First-principles data

According to HSE06 on r2SCAN geometries, an O atom (bonded to 1 In, 1 Ga and 1 Zn at 1.86 to 2.05 Å) in low-density amorphous InGaZnO4 (4.75 g/cm³) (quenched, defect-free, sample ID 7) (remark: such values missed their lab check; a learned potential made the glass) has a NQCC C_Q for ¹⁷O of 4.29 MHz.